{"compound": "Mg2GeSiN4", "space_group": "Pc", "method": "PBE+D3", "effective mass of electrons [m₀]": 0.29}
{"compound": "W3MoS8", "space_group": "Pmm2, no. 25", "method": "DFT-LDA", "remark": "doubtful", "effective mass of electrons [m₀]": 0.60}
{"compound": "GaBN2", "space_group": "P-62m", "system": "at 2 GPa", "method": "DFT-LDA", "effective mass of electrons [m₀]": 0.31}
{"compound": "MoSeS", "space_group": "C2/m, no. 12", "method": "PBE+D3(BJ)", "remark": "doubtful", "effective mass of electrons [m₀]": 0.55}
{"compound": "tetragonal SrHfO3", "space_group": "I4/mcm", "system": "-2.4% biaxial strain in the (001) plane, other dimensions held", "method": "GGA-PBE", "effective mass of electrons [m₀]": 0.66}
{"compound": "AuSbS2", "space_group": "C2/c, no. 15", "system": "same cell size and shape as AgSbS2", "method": "r2SCAN meta-GGA", "effective mass of electrons [m₀]": 0.41}
{"compound": "In3GaSe3S", "system": "freestanding sheet, strained +2.4% along both in-plane axes", "method": "DFT-LDA", "effective mass of electrons [m₀]": 0.17}
{"compound": "Ge2SSe3", "space_group": "C2, no. 5", "method": "revPBE", "remark": "doubtful", "effective mass of electrons [m₀]": 0.46}
{"compound": "PbSi5Ge6", "space_group": "Cm, no. 8", "method": "LAK", "remark": "doubtful", "effective mass of electrons [m₀]": 0.30}
{"compound": "PbZrO3", "space_group": "P4mm", "system": "+3.6% biaxial strain in the (100) plane", "method": "GGA-PBE", "effective mass of electrons [m₀]": 0.34}
{"compound": "Cd2SSe", "space_group": "R3m, no. 160", "system": "+1.5% (0001) biaxial strain", "method": "r2SCAN meta-GGA", "effective mass of electrons [m₀]": 0.12}
{"compound": "CsLuTi2O6", "space_group": "Amm2, no. 38", "system": "under 3 GPa", "method": "AM05", "effective mass of electrons [m₀]": 1.57}
{"compound": "HfTiO4", "space_group": "Pmmn, no. 59", "system": "under 20 GPa", "method": "GGA-PBE", "effective mass of electrons [m₀]": 0.93}
{"compound": "YSc2InN4", "space_group": "R-3m", "method": "GGA-PBEsol", "effective mass of electrons [m₀]": 0.38}
{"compound": "In2AlP3", "space_group": "P3m1, no. 156", "method": "GGA-PBEsol", "effective mass of electrons [m₀]": 0.10}
{"compound": "Mo2SSe3", "space_group": "P-6m2, no. 187", "system": "(0001) in-plane biaxial strain of +1.5%, no out-of-plane cell relaxation", "method": "MS2", "remark": "doubtful", "effective mass of electrons [m₀]": 0.69}
{"compound": "PbSi7C8", "space_group": "P3m1, no. 156", "method": "GFN1-xTB (tight binding)", "effective mass of electrons [m₀]": 0.60}
{"compound": "AlAs", "system": "+1.5% [111] uniaxial strain, lateral dimensions fixed", "method": "WC", "effective mass of electrons [m₀]": 0.32, "measured": "unstrained AlAs (F-43m): electron mass 0.71 m_e (low temperature)"}
{"compound": "BaNCTeCl", "space_group": "P21/m, no. 11", "system": "-1.2% (100) biaxial strain", "method": "mBJ", "effective mass of electrons [m₀]": 1.86}
{"compound": "β-Si3N4", "method": "mBJ", "effective mass of electrons [m₀]": 0.52, "measured": "Si3N4 (amorphous): electron mass 0.5 m_e (film, approximate value)"}
{"compound": "HfZrGe2O8", "space_group": "C2/m", "method": "WC", "effective mass of electrons [m₀]": 0.32}
{"compound": "SiGe3C4", "space_group": "P-43m, no. 215", "system": "uniaxially strained by +1% along [001]", "method": "r2SCAN+D3(BJ)", "effective mass of electrons [m₀]": 0.37}
{"compound": "MgSnN2", "space_group": "I-42d", "method": "GGA-PBEsol", "effective mass of electrons [m₀]": 0.13}
{"compound": "InGaAl2P4", "space_group": "R3m, no. 160", "system": "uniaxially strained by +1.5% along [0001]", "method": "GGA-PBEsol", "effective mass of electrons [m₀]": 0.33}
{"compound": "In2Al3As5", "space_group": "C2, no. 5", "system": "-1% (001) biaxial strain", "method": "GGA-PBE", "effective mass of electrons [m₀]": 0.06}
{"compound": "Si3Ge3N8", "space_group": "Cc, no. 9", "method": "r2SCAN+rVV10", "effective mass of electrons [m₀]": 0.38}
{"compound": "Pb2HfTiO6", "space_group": "I4mm, no. 107", "method": "SCAN", "remark": "doubtful", "effective mass of electrons [m₀]": 0.94}
{"compound": "GaTe", "system": "freestanding sheet, strained -0.75% along both in-plane axes", "method": "GGA-PBE", "effective mass of electrons [m₀]": 0.28}
{"compound": "ZrTiCl8", "space_group": "P2, no. 3", "method": "DFT-LDA", "effective mass of electrons [m₀]": 4.30}
{"compound": "Cd4SiS6", "space_group": "Cc", "system": "+1.5% shear strain between [010] and [001]", "method": "PBE+D4", "effective mass of electrons [m₀]": 0.19}
{"compound": "MoW3S6Se2", "space_group": "Cm", "system": "+1.6% uniaxial strain along [001], other dimensions held", "method": "r2SCAN meta-GGA", "remark": "doubtful", "effective mass of electrons [m₀]": 0.55}
{"compound": "CdPO3", "space_group": "R3, no. 146", "system": "uniaxially strained by +2.4% along [0001]", "method": "mBJ", "effective mass of electrons [m₀]": 0.96}